Calculated properties

r2SCAN run on O4 Ta1 Ti1 in I-4m2 finished: atomic volume = 12.6 A^3/atom
HSE06 run on Co1 Sc2 Ta1 in Imm2 finished: density of states within about 0.2 eV of the Fermi energy = 0.453 states/eV per atom, Fermi velocity averaged over the Fermi surface = 4.535 10⁵ m/s, VRH shear modulus G = 67.74 GPa, modulus of elasticity (Hill average) = 168.3 GPa, ν_H = 0.243, polycrystalline longitudinal elastic wave velocity v_l = 5.140 km/s
HSE06 run on B1 Se1 V1 in R-3m, using the NbBSe cell parameters finished: density of states within about 0.2 eV of the Fermi energy = 0.192 states/eV per atom
HSE06+BSE run on NbNO2F6 in C2/m finished: binding energy of the first direct exciton = 3.129 eV, energy of the lowest optically active exciton = 4.214 eV, n(589 nm) with excitonic effects = 1.643
PBEsol run on C1 Hf1 Si1 W1 in R3m finished: formation enthalpy = -0.37 eV/atom
PET-OMat-S (machine-learned potential) run on Al1 Ga1 Pd2 Zn4 in P-6m2 finished: formation enthalpy = -0.37 eV/atom
SevenNet-0 (machine-learned potential) run on Ag1 Ho1 O2 in R-3m (remark: not the ground state) finished: formation enthalpy = -2.20 eV/atom
B3LYP run on R-Nb2O5 in C2/m, +2.4% uniaxial strain along [001] finished: calculated energy gap = 4.33 eV [experiment: Nb2O5 (phase not stated): band gap = 3.4 eV (n-type)]
LAK run on Pd8 Zr1 in I4/mmm finished: calculated energy gap = 0.00 eV
HSE06 run on Pb3 S2 Se4 Sn3 in P-3m1 (remark: doubtful: the gap is so narrow that the bands may be inverted) finished: direction-averaged hole mass m_h (harmonic mean) = 0.106 mₑ
r2SCAN run on Mo3 Pd5 in Pmm2 finished: length of lattice vector a = 3.848 Å, b lattice parameter = 5.549 Å, cell length c = 5.671 Å, density ρ = 11.24 g/cm3, mean nearest-neighbour (NN) spacing = 2.662 Å
rSCAN run on Cd1 Cl6 Cr1 Tl1 in P312 (remark: doubtful: it includes the strain energy of another functional's geometry) finished: formation enthalpy = -1.38 eV/atom